First-principles data

PBEsol on HSE06 geometries gives Mn on Ga's site next to interstitial F in wurtzite GaN (P63mc) (charge +2, spin 1/2, about Cs symmetry, nucleus: Ga with 4 N at 1.92 to 2.01 Å, 3.04 Å from the atom with the most spin, mean of 2 alike) (remark: may be spin-contaminated) a ⁶⁹Ga quadrupole coupling constant of 23.5 MHz and a spin density integrated over the atom's Voronoi cell of 0.006 electrons. r2SCAN on HSE06 geometries gives the N<sub>O</sub>–Sn<sub>Ga</sub> pair in beta-Ga<sub>2</sub>O<sub>3</sub> (charge +1, spin 1/2, on the Ga site with 6 O at a mean 2.00 Å and the O site with 3 Ga at a mean 1.87 Å, about Cs symmetry, nucleus: Ga with 6 O at 1.93 to 2.09 Å, 3.42 Å from the atom with the most spin) a ⁶⁹Ga quadrupole coupling constant of 9.40 MHz and a spin density integrated over the atom's Voronoi cell of -0.001 electrons.